Q: What does PBE give for HfZrN2 (P-6m2)?
A: The electronic density of states near the Fermi level (within about 0.4 eV) is 0.248 states/eV per atom.

Task: estimate the r2SCAN+rVV10 result for rock-salt BaTe (Fm-3m).
Answer: calculated smallest valence-to-conduction band gap at the same k-point 2.281 eV